Simulation summary

[PBEsol+DMFT] tetragonal CMn2Sn2Zr2 (No. 139): maximum PM-phase persistent d-shell moment = 2.375 μ_B, largest equal-time local magnetic moment of any d shell = 2.880 μ_B
[PBEsol+DMFT] tetragonal AlCo4Ti5 (No. 123), under biaxial strain of -3% in the (110) plane: maximum PM-phase persistent d-shell moment = 0.410 μ_B, largest equal-time local magnetic moment of any d shell = 1.659 μ_B, quasiparticle mass renormalisation = 1.473
[PBEsol+DMFT] FeTl2 (I41/amd): maximum PM-phase persistent d-shell moment = 2.246 μ_B, largest equal-time local magnetic moment of any d shell = 2.519 μ_B
[PBEsol+DMFT] tetragonal NbO4Ti (No. 119), lattice fixed to that of HfNbO4: maximum PM-phase persistent d-shell moment = 0.875 μ_B, largest equal-time local magnetic moment of any d shell = 1.354 μ_B
[PBEsol+DMFT] cubic Cr3Ge (No. 225), under biaxial strain of +0.5% in the (111) plane: maximum PM-phase persistent d-shell moment = 0.643 μ_B, largest equal-time local magnetic moment of any d shell = 2.116 μ_B, quasiparticle mass renormalisation = 1.627
[PBEsol+DMFT] tetragonal AsNi5Pb (No. 123): maximum PM-phase persistent d-shell moment = 0.075 μ_B, largest equal-time local magnetic moment of any d shell = 0.980 μ_B, quasiparticle mass renormalisation = 1.429
[PBEsol+DMFT] monoclinic Ag2Mn3Rh (No. 6): maximum PM-phase persistent d-shell moment = 3.727 μ_B, largest equal-time local magnetic moment of any d shell = 3.845 μ_B
[PBEsol+DMFT] CrVZrN3 (P3m1): maximum PM-phase persistent d-shell moment = 2.388 μ_B, largest equal-time local magnetic moment of any d shell = 2.741 μ_B
[PBEsol+DMFT] orthorhombic CdMnPdTi (No. 47), under biaxial strain of +1.5% in the (010) plane: maximum PM-phase persistent d-shell moment = 2.046 μ_B, largest equal-time local magnetic moment of any d shell = 2.757 μ_B
[PBEsol+DMFT] monoclinic Co3Cu2Ni2 (No. 12): maximum PM-phase persistent d-shell moment = 0.932 μ_B, largest equal-time local magnetic moment of any d shell = 1.638 μ_B, quasiparticle mass renormalisation = 2.325
[PBEsol+DMFT] tetragonal Ni3P2 (No. 115): maximum PM-phase persistent d-shell moment = 0.062 μ_B, largest equal-time local magnetic moment of any d shell = 1.020 μ_B, quasiparticle mass renormalisation = 1.217
[PBEsol+DMFT] triclinic Al2Cu2Se6Zn (No. 1): maximum PM-phase persistent d-shell moment = 0.032 μ_B, largest equal-time local magnetic moment of any d shell = 0.430 μ_B, quasiparticle mass renormalisation = 1.013